Simulation summary

Formula	Symmetry	Case	Functional	Remark	Result
Ag₃Cu	P6̄m2	(112̄0) surface plane, 7.0 Å film	r2SCAN meta-GGA	doubtful: the cells may differ in a second way, such as a distortion that only some of them made, so their differences needn't come from the stated change	vacuum work function 4.28 eV
In₅Ga₃N₈	Pm	phosphorus on the nitrogen site (site 7 of 8), 1 in 16	r2SCAN+rVV10	-	calculated gap between the highest occupied and lowest unoccupied levels 0.000 eV
Ta₂W	Cmcm	(110) surface plane, 9.4 Å film	r2SCAN meta-GGA	-	DOS near EF (about ±0.2 eV) 0.900 states/eV per atom
PbAl₂TiO₆	C2/c	(001) surface plane, 8.3 Å film	HSEsol+SOC	doubtful: it includes the strain energy of another functional's geometry	surface energy 1.09 J m-2
Ca₂HfTaN₄	P2/m	phosphorus on the nitrogen site (next to 3 Ca, 2 Hf and 1 Ta), 1 in 16	r2SCAN meta-GGA	-	unit cell dimension a 5.637 Å; b-axis lattice constant 3.251 Å; unit-cell edge length c 5.934 Å; avg. dopant–NN distance (6 neighbors) 2.489 Å; volumetric strain based on volume per atom 3.619 %
Y₂Co₂In	C2/c	-	MACE-MPA-0 (machine-learned potential)	-	formation enthalpy -0.30 eV atom⁻¹
LaAsS	Pnma	(010) surface, 9.8 Å film	r2SCAN+D3(BJ)-ATM	-	surface energy 1.40 J m-2
Ti3IrCo2	P-3m1	-	SevenNet-0 (machine-learned potential)	-	lowest ω_opt(Γ) (< 0 if imaginary) -58.39 cm^-1
magnesium metasilicate post-perovskite	-	(110) surface plane, 10.3 Å film	HISS	-	ionization potential 7.84 eV
HgRhF₆	R3̄	neutral mercury self-interstitial, 32-atom cell	r2SCAN meta-GGA	-	net magnetic moment of the simulation cell (spin only) 2 μ_B; maximum site-projected spin moment 0.374 μ_B
Ag₉Cu	C2/m	-	EAM (force field)	-	lowest ω_opt(Γ) (< 0 if imaginary) 63.70 cm^-1
Y₄Co₄InGa	P4/m	-	GGA-PBEsol	doubtful	magnetization M 0.15 μB per atom
LaScAs₂Te₂	Pmn2₁	-	WC	doubtful: it includes the strain energy of another functional's geometry	formation enthalpy -1.19 eV atom⁻¹
ZrVS₄	Pc	-	r2SCAN meta-GGA	-	formation enthalpy -1.28 eV atom⁻¹
ZrS	P4/nmm	Fe substituting for Zr, 1 in 16	SCAN+rVV10	-	spin polarisation of the electronic states near the Fermi level -0.46 %; maximum site-projected spin moment 2.524 μ_B
RbK₂OsO₄	I4̄m2	(100) surface plane, 6.3 Å film	HSE06 hybrid DFT	doubtful: it includes the strain energy of another functional's geometry	surface energy 0.32 J m-2
dizirconium silicide	I4/mcm	-	r2SCAN+SOC	-	DOS near EF (about ±0.4 eV) 0.528 states/eV per atom
Na₃Ba₃AsSb₂	P6̄2m	-	revTPSS	-	hole effective mass (harmonic mean over directions) 0.261 m0
HfPd₅Cu₂	I4/mmm	(100) surface plane, 6.0 Å film	r2SCAN meta-GGA	-	mean NN distance 2.613 Å; film thickness measured between the outermost atomic centers 4.069 Å; closest atom–atom distance 2.551 Å
Ti8GaC4	I4/m	neutral O interstitial, 26-atom cell, from the pure elements	r2SCAN meta-GGA	-	formation enthalpy -4.37 eV
Fe₉O₁₀	P1̄	-	r2SCAN meta-GGA	not the ground state	unit cell dimension a 5.125 Å; b-axis lattice constant 6.013 Å; unit-cell edge length c 6.767 Å
La₈Ge₅Sn	I4̄	neutral tin on the germanium site (site 1 of 2), 28-atom cell	r2SCAN meta-GGA	-	mean outward displacement of first-shell atoms from the defect site 0.063 Å; maximum atomic displacement in the host lattice 0.103 Å
HfNiP	Pnma	(010) surface, 7.3 Å film	r2SCAN meta-GGA	-	vacuum work function 4.16 eV
Sc₃In₂Al₃N₈	R3m	zirconium on the scandium site (site 3 of 3), 16.7% Zr	EV93	doubtful	net magnetic moment of the simulation cell (spin only) 0.261 μ_B; maximum site-projected spin moment 0.109 μ_B
InAlS₃	C2/m	sheet, 2 layers	r2SCAN+D3(BJ)	-	calculated lowest direct bandgap 2.090 eV
LaYBi₂	R3̄m	(112̄0) surface plane, 6.8 Å film	DFT-LDA	-	DOS near EF (about ±0.2 eV) 0.581 states/eV per atom
Cu₂SiSeTe₂	Cmc2₁	(010) surface plane, 10.5 Å film	HSE06 hybrid DFT	-	calculated band-gap energy 0.52 eV
Zr₂In	P6₃/mmc	-	N12	-	DOS near EF (about ±0.4 eV) 1.078 states/eV per atom
Ta₄Ru₃RhGa₂Al₂	Imm2	-	r2SCAN meta-GGA	-	B0 217 GPa
CsRbOsO₄	I4̄	-	PBEsol0	-	enthalpy of mixing ΔH_mix from the I4̄2m end members Rb₂OsO₄ and Cs₂OsO₄ -0.335 meV atom⁻¹
La₃RhO₇	Cmcm	-	BLYP	-	DOS near EF (about ±0.4 eV) 0.422 states/eV per atom; spin polarisation of the electronic states near the Fermi level -44.90 %; maximum site-projected spin moment 0.870 μ_B
TiNbAl₂	P4/mmm	-	r2SCAN+SOC	-	calculated band-gap energy 0.00 eV